DFT results

amorphous InGaZnO<sub>4</sub> generated with a cooling rate of 3 K/ps, Zn atom (bonded to 5 O at 1.96 to 2.36 Å), sample 5, generated by quenching, no defect introduced by HSE06 on r²SCAN geometries (remark: such values missed their lab check; a learned potential made the glass) -> quadrupole coupling C_Q of ⁶⁷Zn 27.4 MHz